First-principles data

a dielectric-dependent hybrid + SOC predicts that β-In0.25Ga1.75O3/β-Al1.5In0.5O3 on β-In0.25Ga1.75O3(010) has a conduction band offset E_c(β-Al1.5In0.5O3) − E_c(β-In0.25Ga1.75O3) of 1.05 eV, a calculated bandgap of β-In0.25Ga1.75O3 of 4.75 eV and a calculated bandgap of β-Al1.5In0.5O3 of 5.97 eV.